Calculated properties

Compound; Space group; System; Method; Remark; Result
Pd9EuMg2; R-3m; -; PBE+U; -; formation energy -0.41 eV/atom
HgZnSTe; R3m; -; DFT (PBE); -; "lattice constant a 4.309 Å; lattice constant c 20.91 Å; density 6.306 g/cm³; mean distance to the nearest neighbour 2.491 Å; shortest distance from Te to its first shell of neighbours 2.654 Å; longest distance from Te to its first shell of neighbours 2.831 Å"
cubic boron antimonide; -; -; r2SCAN meta-GGA; -; volume 18.1 Å³/atom
ZrGeN2; P4/mmm; -; MACE-MPA-0 (machine-learned potential); -; lowest optical phonon at the zone centre (negative if imaginary) -313.3 cm⁻¹
InScO3; R32; -; DFT (PBEsol); -; "lattice constant a 5.397 Å; lattice constant c 14.45 Å; density 5.680 g/cm³; mean distance to the nearest neighbour 2.093 Å; shortest distance from Sc to its first shell of neighbours 2.067 Å; longest distance from Sc to its first shell of neighbours 2.182 Å"
Zn4FeO5; P1; -; r2SCAN meta-GGA; -; largest spin moment on one atom 3.730 μB
Si2GeO6; C222; +1% biaxial strain in the (010) plane; HSE06@PBE; -; calculated band gap 6.60 eV
ZnNi3Si; Pm-3m; -; SevenNet-0 (machine-learned potential); -; volume 16.2 Å³/atom
Zn6STe5; P-4m2; -; HSE06@PBE; -; calculated band gap 1.97 eV
InPd5P; P4/mmm; -; r2SCAN meta-GGA; -; density of states within about 0.2 eV of the Fermi level 0.160 states/eV per atom
Rb2V2O5F2; C2/c; -; PBE+U; -; formation energy -2.60 eV/atom
InGaO2; -; sheet; DFT (PBE); doubtful; ionization potential 6.32 eV